Simulation summary

zinc-blende GaP in F4̄3m, no. 216, point defect V_P, net spin moment: 1 μB for charge +2, 0 μB for charge +1 by DD-r2SCAN (remark: one charge is never the lowest (negative U)) → transition level above valence band (+2/+1) 0.14 eV, transition level below conduction band (+2/+1) 2.21 eV
ordered Hf₀.₅Zr₀.₅O₂ in Cmmm, no. 65, point defect Be_Hf by DD-RSH-CAM → transition level above valence band (+2/+1) 1.79 eV, transition level below conduction band (+2/+1) 4.73 eV
wurtzite GaN, Ca_Ga-P_N complex, net spin moment: 1 μB for charge 0, 0 μB for charge -1 by hybrid DFT (HSE06) (remark: the pair isn't bound at some charges) → transition level above valence band (0/-1) 1.10 eV, transition level below conduction band (0/-1) 2.11 eV
ZrSiO₄ in I4₁/amd, no. 141, Al_Si-F_O complex, ground-state structure at each charge state q by HSEsol (remark: not checked against measurements) → transition level above valence band (0/-1) 6.29 eV, pressure coefficient of the transition level's height above the valence band (0/-1) 30 meV/GPa, pressure coefficient of the transition level's depth below the conduction band (0/-1) -5 meV/GPa
alpha-Al2O3 in R-3c, Cl on O's site next to Zr on Al's site, in its lowest form at each charge by hybrid DFT (HSE06) (remark: the spin is unsure; not checked against measurements) → transition level above valence band (+1/0) 6.64 eV, pressure coefficient of the transition level's height above the valence band (+1/0) 13 meV/GPa, pressure coefficient of the transition level's depth below the conduction band (+1/0) 39 meV/GPa
wurtzite AlN in P63mc, B on Al's site next to a vacancy of N, net spin 1 μB at charge 0 and 0 μB at charge -1 by hybrid DFT (HSE06) → transition level above valence band (0/-1) 4.73 eV, transition level below conduction band (0/-1) 0.86 eV
quartz-type GeO₂, point defect Pt_Ge by G0W0@r2SCAN + r2SCAN relaxation energies (remark: spin-orbit coupling matters here, and is left out; less sure for a partly filled d or f shell; the host's gap may be too narrow; not converged with the cell's size; not checked against measurements) → transition level above valence band (-1/-2) 5.58 eV
4H-SiC in P6₃mc, no. 186, Mg_Si-Hᵢ complex, ground-state structure at each charge state q by DD-r2SCAN (remark: not checked against measurements) → transition level above valence band (+1/0) 0.37 eV, pressure coefficient of the transition level's height above the valence band (+1/0) 5 meV/GPa, pressure coefficient of the transition level's depth below the conduction band (+1/0) -2 meV/GPa
galena (PbS), point defect Niᵢ by G0W0@r2SCAN + r2SCAN+rVV10 relaxation energies (remark: a lower state may be missing; spin-orbit coupling matters here, and is left out; less sure for a partly filled d or f shell; not converged with the cell's size; not checked against measurements) → transition level above valence band (+1/0) 0.58 eV; vs expt.: PbS (Fm-3m): defect level below the conduction band 0.03 eV (for Ni, donor, interstitial, Hall effect)
B1 MgO, point defect Ni_Mg, net spin moment: 1 μB for charge +1, 2 μB for charge 0 by DD-r2SCAN → transition level above valence band (+1/0) 1.45 eV, transition level below conduction band (+1/0) 7.17 eV
cubic boron arsenide in F-43m, copper replacing boron, M_tot = 2 μ_B at q = 0, M_tot = 1 μ_B at q = -1 by DD-r2SCAN (remark: the spin is unsure) → transition level above valence band (0/-1) 0.45 eV, transition level below conduction band (0/-1) 1.43 eV
CuAu-ordered GaAlAs2 in P-4m2, Nb on Ga's site, an ordered alloy by r2SCAN with HSE06 band edges (remark: less sure for a partly filled d or f shell) → transition level above valence band (+1/0) 0.56 eV, transition level below conduction band (+1/0) 1.28 eV
cubic Sc2O3 in Ia-3, Rh on Sc's site, on the 8a site with 6 O neighbours at a mean 2.12 Å by G0W0@r2SCAN + r2SCAN relaxation energies (remark: less sure for a partly filled d or f shell; the host's gap may be too narrow; not converged with the cell's size; not checked against measurements) → transition level above valence band (+1/0) 1.99 eV, transition level above valence band (0/-1) 4.38 eV
ordered AlSb₀.₇₅As₀.₂₅ in P4̄3m, no. 215, point defect Ta_Al, alloy with ordered site occupancies by G0W0@r2SCAN + r2SCAN+rVV10 relaxation energies (remark: spin-orbit coupling matters here, and is left out; less sure for a partly filled d or f shell; a charge may not be stable; not converged with the cell's size; not checked against measurements) → transition level above valence band (+2/+1) 0.31 eV
ordered Mg₀.₂₅Zn₀.₇₅Se in P4̄3m, no. 215, point defect Tiᵢ, alloy with ordered site occupancies by r2SCAN with HSE06 band edges (remark: a lower state may be missing; less sure for a partly filled d or f shell; an unsure finite-size correction; a charge may not be stable; the host's gap may be too narrow) → transition level above valence band (+3/+2) 0.38 eV, transition level below conduction band (+3/+2) 2.26 eV
B4 ZnO, In_Zn-V_Zn complex, net spin moment: 1 μB for charge 0, 0 μB for charge -1 by hybrid DFT (HSE06) → transition level above valence band (0/-1) 0.81 eV, transition level below conduction band (0/-1) 1.73 eV